bare Ru(0001) versus amorphous SiO2 with 4.1 OH per nm², initial uptake of (1-ethyl-1,4-cyclohexadiene)(ethylbenzene)ruthenium after the inhibitor acetylacetone (enol) (100 Pa; a layer with a one-molecule gap in each cell wherever it stays), precursor at 10 Pa | transition-state theory on optB88-vdW//r2SCAN+rVV10 (no better than guessing on published processes) (remark: r2SCAN+rVV10 missed its lab check on sticking probabilities; first steps on ideal surfaces, not a film's selectivity; one patch of a glass that a learned potential made; the reference surface relaxed to a lower form; the slab has a lower form; this approach missed its lab check on selectivity; uptake on Ru(0001) is rough; uptake on SiO2 is rough) | log10(R_Ru(0001)/R_SiO₂) for uptake at 150 °C: -14.7